Simulation summary

GdScO3 in Pnma was studied in r2SCAN, where its elongation of the Wulff shape equals 1.07, its degree of flatness of the equilibrium particle shape equals 1.03, its area-averaged γ of the equilibrium crystal shape (ECS) equals 1.373 J m⁻², its energy of formation of a 5 nm nanocrystal equals -3.659 eV per atom and its equilibrium crystal shape (ECS) sphericity Ψ equals 0.91.
Interstitial Cu in InSiTe3 in P-31m was studied in the study of a defect in HSE06 (in r²SCAN+rVV10's lattice), where its donor level below the CBM (HSE06) equals 0.24 eV and its deepest defect level from the nearest band edge (HSE06) equals 0.24 eV.
Within r²SCAN+rVV10, N₃SeS₄Cl₅ in P2₁/c is found to have a magnetic moment of 0.00 μ_B/atom.
Within r²SCAN+rVV10 for the defects, against the other code's G0W0 band edges, Sr₂CdP₂ in Cmc2₁ is found to have a p-type doping limit above the G0W0 VBM of 0.38 eV and an n-type Fermi-level limit below the G₀W₀ conduction band edge of -0.27 eV.